time-dependent r²SCAN gives Ru2B3 in P63/mmc a position of the main maximum of −Im(1/ε) in TD-DFT of 27.6 eV.

time-dependent LDA gives elpasolite AlNaK2H6 a position of the main maximum of −Im(1/ε) in TD-DFT of 12.8 eV.